Calculated properties

Q: What does rev-vdW-DF2//r²SCAN+rVV10 give for the reaction PH2* → PH* + H* (decomposition of an adsorbed fragment; the group's H moves to a surface Si atom that is two bonds from its site, and its P atom bonds to a surface Si atom that is bonded to its site) at the two atoms of one dimer (Si-PH2 and Si-H) on otherwise clean Si(001) surface in its 2×1 reconstruction under +1.5% in-plane strain (in-plane supercell area 2.44 nm²) (remark: not checked against measurements; a bare dimer is flat rather than buckled in some state; on this stretched face a flat dimer may be lower)?
A: The reaction energy is 0.00 eV and the reaction energy into the product at the optimal site identified is -0.52 eV.

Task: estimate the scalar-relativistic ωB97M-V result for an isolated pair of neutral B and Si atoms (lowest electronic state found, relative to the separate atoms) (remark: not checked against measurements).
Answer: interatomic potential energy U(r) at r = 0.3 Å 795.3 eV, interatomic potential energy U(r) at r = 0.35 Å 562.3 eV, interatomic potential energy U(r) at r = 0.4 Å 403.6 eV, interatomic potential energy U(r) at r = 0.45 Å 294.3 eV, interatomic potential energy U(r) at r = 0.5 Å 218.2 eV and interatomic potential energy U(r) at r = 0.6 Å 126.4 eV

Q: What does r2SCAN give for an O atom (bonded to 1 Ga and 2 Zn; 3.14 Å from the defect) at an O vacancy holding one H (charge -1; as H on metal; the missing O was bonded to 2 Ga and 2 Zn; nearest metals Ga at 1.3 Å, Zn at 1.8 Å, Zn at 2.1 Å, Zn at 3.2 Å and Zn at 3.4 Å) in amorphous Ga-Zn mixed oxide with a molar Ga-to-Zn ratio of 1:1 (remark: such values missed their lab check; a learned potential made the glass; metals trap two of the electrons, and in HSE06 such forms are almost never as stable as charge +1)?
A: The NQCC C_Q for ¹⁷O is 4.87 MHz and the ηQ is 0.59.

Task: estimate the HSE06 on r²SCAN geometries result for an O atom (neighbours Zn at 1.86 Å (which has 3 O), Zn at 1.91 Å (4 O), Zn at 1.97 Å (4 O); 2.17 Å from the defect) at an O vacancy holding one H (charge 0; as H on metal; the missing O was bonded to 1 Ga and 3 Zn; nearest metals Ga at 1.7 Å, Zn at 2.2 Å, Zn at 2.3 Å, Zn at 2.7 Å and Zn at 3.3 Å) in amorphous Ga-Zn oxide (Ga:Zn = 1:5) (remark: not checked against measurements; a learned potential made the glass; it may ionize in a larger cell; this form is never the stable one in HSE06).
Answer: ¹⁷O Fermi contact term -34.4 MHz, principal value of A(¹⁷O) with the smallest magnitude -15.1 MHz, ¹⁷O HFC tensor principal value of intermediate magnitude -15.3 MHz and ¹⁷O hyperfine coupling Azz (largest-magnitude principal value) -72.7 MHz

Task: estimate the r2SCAN result for the single Shockley stacking fault (3,1) on (0001) in SiC [P63mc] (4H polytype, Zhdanov numbers counted towards the Si face, under 2% compressive biaxial strain in the plane) (remark: not checked against measurements).
Answer: planar fault energy 16.0 mJ/m²

Q: What does harmonic transition-state theory on optB88-vdW//rev-vdW-DF2 give for the reaction (Cp)* → cyclo[CCHCHCHCH]* + H* on Si-terminated IrSi(011) (axes b < a < c) (remark: the same calculation in rev-vdW-DF2 missed its lab check on barriers)?
A: The log10 k_fwd (s⁻¹) at 200 °C is 3.9, the log10 k_fwd (s⁻¹) at 300 °C is 5.6, the log10 k_fwd (s⁻¹) at 400 °C is 6.8 and the log10(k_rev/s⁻¹) at 300 °C, per site at unit coverages is 8.0.

Q: What does r2SCAN give for a Zn atom (bonded to 4 O; 3.12 Å from the defect) at an O vacancy (charge +2; the missing O was bonded to 1 In, 1 Ga and 1 Zn; nearest metals Ga at 1.7 Å, Zn at 2.4 Å, In at 2.9 Å, Zn at 3.1 Å and In at 3.6 Å) in InGaZnO₄ quenched into the amorphous state at 270 K ps⁻¹ (remark: such values missed their lab check; a learned potential made the glass; the structure isn't a minimum in HSE06)?
A: The zinc-67 quadrupolar coupling C_Q is 20.5 MHz and the ηQ is 0.36.

Q: What does LAK on r²SCAN geometries give for an In atom (bonded to 7 O; 3.31 Å from the defect) at interstitial H (charge -1; as H on metal; nearest metals Ga at 1.7 Å, In at 2.0 Å, Ga at 2.7 Å, In at 3.3 Å and In at 3.3 Å) in amorphous In-Ga mixed oxide with a molar In-to-Ga ratio of 1:1 (remark: such values missed their lab check, which had only other elements; a learned potential made the glass; usually not the lowest form at this charge)?
A: The quadrupole coupling constant C_Q of ¹¹⁵In is -160 MHz.

Task: estimate the HSE06-D3(BJ)//r²SCAN+rVV10 result for the ligand transfer O* + COF2 → O-COF* + F*, which hands F to a top In atom (originally bonded to 5 O) on clean (111) surface of bixbyite In₂O₃ (1.78 nm² slab cell) (remark: not checked against measurements; the ligand ends on another atom).
Answer: ΔE_rxn (separated reactants → product, most favourable site found) -2.48 eV

Q: What does r²SCAN with half a core hole give for an O atom (neighbours Ga at 1.84 Å (which has 4 O), Zn at 2.04 Å (4 O), Zn at 2.07 Å (5 O), In at 2.15 Å (6 O)) in amorphous In-Ga-Zn-O (In:Ga:Zn = 3:1:1) (pristine structure from quench run 2, 1 eV line broadening, absolute energy scale set by the measured peak of ZnO) (remark: such values missed their lab check; a learned potential made the glass)?
A: The X-ray absorption onset E_onset at the O K edge (0.25 Mb criterion) is 532.76 eV, the normalized first moment of the O K-edge XAS spectrum over 528–548 eV is 538.95 eV, the O K-edge XANES peak energy (peak 1 of 2) is 534.8 eV and the position of the 2nd of 2 oxygen K-edge absorption peaks is 537.8 eV.

Q: What does HSE06 give for F on O's site next to a vacancy of Zn in wurtzite ZnO [P63mc] (charge 0, spin 1/2, about C1 symmetry, nucleus: Zn with 4 O at 1.94 to 2.00 Å, 2.0 Å from the atom with the most spin, the lower in isotropic coupling's size of 2 such)?
A: The CQ(⁶⁷Zn) is 17.2 MHz, the quadrupolar asymmetry parameter ηQ is 0.47, the atomic spin population (Voronoi partitioning) is 0.005 electrons, the PAW-sphere s spin population of the atom is -0.005 electrons, the p-orbital spin population in the atom's PAW sphere is -0.006 electrons and the atomic d spin population ρd (PAW sphere) is 0.016 electrons.

Q: What does r²SCAN+rVV10 give for H2O adsorbed on bare Ag(111) (coverage 0.87 per nm², intact)?
A: The closest bonding distance of adsorbate O to surface Ag is 2.54 Å and the largest change in oxygen-hydrogen bond length on adsorption is 0.005 Å.

Q: What does r²SCAN+rVV10 give for wurtzite-type GaN with Sc substituting 25% of the cations in c-axis-oriented columns (stress-free Ga₃₆Sc₁₂N₄₈ supercell, coherent polarization reversal via the layered hexagonal structure)?
A: The saddle-point volume per cation site is 23.05 Å³, the c/a at the transition state is 1.336 and the calculated energy band gap (at the transition state) is 1.9 eV.

Task: estimate the RPBE ΔSCF on r²SCAN+rVV10 geometries result for an S atom (bonded to H and C) of gaseous methanethiol (MeSH) (isolated molecule).
Answer: S 2p3/2 ionization potential (IP, relative to vacuum, aligned to one experimental line) 169.45 eV and sulfur 2p3/2 core-electron binding energy shift (ΔCEBE) from S bonded to 2 H in gaseous H₂S -0.75 eV

Task: estimate the rev-vdW-DF2 result for the band of the Mo-F stretch of F bonded to Mo and Ru (mixed with the skeletal bend at Ru bonded to F, Mo and 9 Ru; one mode per cell) at the reacting site after the step MoF6 → MoF5* + F* on uncovered (0001) face of ruthenium (1.0 nm² per periodic cell) (remark: the product may have lower forms).
Answer: average length of the bonds undergoing the stretching vibration 1.990 Å

Task: estimate the harmonic transition-state theory on rev-vdW-DF2 result for MoO₂Cl₂* dissociation to MoOCl₂* + O* on Cl/Mo(110) with 5.3 Cl atoms/nm² (slab cell with a surface area of 1.12 nm²) (remark: this method missed its lab check on clean surfaces' barriers; the layer rearranges into a higher form than its reference, and a lower one may exist; an adsorbed state may be short-lived; it may split as it lands; may be too fast, as any rise to the separated fragments isn't counted).
Answer: log10 k_fwd (s⁻¹) at 200 °C 10.2, log10 k_fwd (s⁻¹) at 300 °C 10.6 and log10 k_fwd (s⁻¹) at 400 °C 10.9

Task: estimate the ωB97M-V//r²SCAN+rVV10 result for NH₃ adsorbed on a fluorinated α-Al₂O₃(11̄02) surface bearing 8.2 terminal F/nm² and 8.2 bridging F/nm² (molecular adsorbate, areal density 0.82 nm⁻²) (remark: not checked against measurements; the surface is metastable, as it has a lower form; a bond of the surface opens).
Answer: adsorption energy, defined as E(adsorbate/surface) − E(surface) − E(free adsorbate) -1.62 eV

Task: estimate the scalar-relativistic r²SCAN result for an isolated pair of neutral Cr and Pd atoms (lowest electronic state found).
Answer: energy of the next electron configuration found above the lowest at 1.3 Å separation 0.47 eV, energy of the next electron configuration found above the lowest at 1.4 Å separation 0.09 eV, energy of the next electron configuration found above the lowest at 1.5 Å separation 0.04 eV, energy of the next electron configuration found above the lowest at 1.6 Å separation 0.29 eV, energy of the next electron configuration found above the lowest at 1.8 Å separation 0.37 eV and energy of the next electron configuration found above the lowest at 2 Å separation 0.30 eV

Q: What does r2SCAN give for Al₀.₆₇Sc₀.₃₃N in the NaCl (B1) structure containing 2.08% indium on the metal sites (zero stress, one Al₃₁Sc₁₆InN₄₈ special quasirandom structure (SQS)) (remark: not checked against measurements)?
A: The lattice parameter a is 4.234 Å.

Q: What does rev-vdW-DF2 give for SiCl(CH₃)₂* → Si(CH₃)₂* + Cl* on Cu(111) (remark: not checked against measurements)?
A: The energy change of the surface reaction, each species adsorbed on its own is 0.16 eV.

Q: What does r²SCAN+rVV10 give for gadolinium- and scandium-doped Pca2_1 Hf₀.₅Zr₀.₅O₂ with the two dopants on 3.12% and 3.12% of the cation sites respectively and 1.56% of the O sites vacant for charge compensation (fully relaxed (zero stress), one Hf₁₅Zr₁₅GdScO₆₃ SQS realization, single ferroelectric domain, Voigt axes 1 ∥ long lattice vector and 3 ∥ P counted from fluorite) (remark: not checked against measurements)?
A: The stiffness tensor element c11 is 378 GPa, the stiffness tensor element c22 is 388 GPa, the stiffness tensor element c33 is 384 GPa, the stiffness tensor element c23 is 126 GPa, the stiffness tensor element c13 is 118 GPa and the stiffness tensor element c12 is 150 GPa.

Task: estimate the transition-state theory on r²SCAN+rVV10 result for the reaction Mo(CO)6 → Mo(CO)5* + CO at a full inhibitor layer of acetylacetone (enol) (bound by Hacac + NH2* → C5H7O2* + NH3; 3.4 per nm²), less one molecule per cell, on amorphous Si3N4 with 4.3 NH2 and 4.3 NH per nm² (1.16 nm² cell, gas at 10 Pa) (remark: not checked against measurements; from a constrained structure, not a true saddle; its edge-sharing tetrahedra may be unusually reactive; one patch of a glass that a learned potential made; the slab has a lower form; with estimated vibrations).
Answer: lg(r_net / s⁻¹) per site, competing pathways excluded, T = 150 °C -16.8, lg(r_net / s⁻¹) per site, competing pathways excluded, T = 250 °C -13.7 and lg(r_net / s⁻¹) per site, competing pathways excluded, T = 350 °C -11.5

Task: estimate the rev-vdW-DF2 result for Hf(OiPr)4 adsorbed on TiN(111), with a full layer of NH in the places of the next N (coverage 0.68 per nm², intact) (remark: an idealized termination).
Answer: closest bonding distance of adsorbate Hf to surface N 2.39 Å

Task: estimate the HISS result for (O₂)_i in amorphous In–Ga–Zn–O (In:Ga:Zn = 1:3:6) (site beside a cavity, triplet O₂ when q = 0, no metal–O bond at either end, n-type limit with EF at the CBM, vs. O₂ gas) (remark: a learned potential made the glass; not checked against measurements, and a related check on crystals missed; without dispersion; one site in one model; includes a lasting rearrangement of the glass).
Answer: energy required to form the defect in charge state -1 -0.36 eV and energy required to form the defect in charge state -2 -1.45 eV

Q: What does r2SCAN give for an O atom (neighbours Ga at 1.85 Å (which has 4 O), In at 2.17 Å (5 O), In at 2.23 Å (6 O), In at 2.56 Å (6 O); 2.81 Å from the defect) at interstitial H (charge -1; as H on metal; nearest metals In at 1.9 Å, In at 2.0 Å, Ga at 2.8 Å, Ga at 3.2 Å and In at 3.4 Å) in amorphous In-Ga mixed oxide with a molar In-to-Ga ratio of 3:1 (remark: not checked against measurements; a learned potential made the glass; usually not the lowest form at this charge; without the cell's charged background, about 0.2 eV higher per unit of positive charge; with the core hole its sign may differ)?
A: The O 1s binding energy shift in the initial-state approximation, relative to the O mean in the pristine film is -0.01 eV and the O 1s binding energy shift without final-state effects, relative to the same atom in the absence of the defect is -0.28 eV.

Q: What does rev-vdW-DF2 give for the reaction H2* + Cl* → HCl* + H* on Al-terminated θ-CuAl2(001) precovered with 9.6 Cl per nm² (slab cell with a surface area of 1.46 nm²) (remark: this method missed its lab check on clean surfaces' barriers; the surface itself rearranges; the layer has a lower arrangement that the search missed; the barrier may be too high, as the path starts above the reactants' lowest state; may include a further rebuilding of the surface)?
A: The reverse reaction barrier with respect to separately adsorbed products is 0.87 eV.

Q: What does scalar-relativistic PBE0 give for the isolated neutral As–Te diatomic system (lowest-energy state found, separate α and β spatial orbitals) (remark: unlike r2SCAN's)?
A: The net unpaired electron count at an internuclear distance of 0.7 Å is 1.

Q: What does B3LYP-D4/C-PCM give for the intermediate in the aqueous cleavage of the Si-Si bond of Si(SiH3)2F-SiH3 (a cluster model of silicon) by HF (3 further explicit waters, etchant at 1 mol/L, associative path; at this point: adduct)?
A: The Si–Si(leaving group) distance is 2.343 Å.

Q: What does r²SCAN+rVV10//rev-vdW-DF2 give for CH₃C(CH)C(CH₂)CH₂ adsorbate on RuAl(100), Al-terminated (remark: the same calculation in rev-vdW-DF2 missed its lab check)?
A: The E_form using CH₄ gas and H₂ gas as references is 5.95 eV.

Q: What does DD-PBE0 give for substitutional Cl at the O site in a-InGaZnO with In:Ga:Zn = 2:2:1 (O site, original bond lengths 1.86 Å (Ga), 2.09 Å (In), 2.23 Å (In), Fermi energy at the CBM, relative to ½Cl₂ and ½O₂) (remark: a learned potential made the glass; not checked against measurements; one site in one model)?
A: The energy required to form the defect in charge state +1 is 1.47 eV.

Q: What does r2SCAN give for O substituting for Te at the (111) coherent twin boundary in ZnTe (zinc telluride) [F4̄3m] (rotation twin, q = 0)?
A: The net atomic charge of O from Bader analysis, site nearest the fault plane is -1.25 e, the nearest-neighbor distance of O on the site nearest the fault plane is 1.946 Å, the Bader charge of O far from the fault is -1.25 e, the shortest bond length of O in the bulk-like region away from the fault is 1.948 Å and the ΔV_rel at a site remote from the fault plane is -27.1 Å³.

Task: estimate the RPBE//PBE0-D3(BJ) result for the gas-phase reaction Mo2Cl8 → 2 MoCl4 (remark: not checked against measurements; a ground state's spin is unsure).
Answer: ΔH_diss at 298 K -21.7 kJ mol⁻¹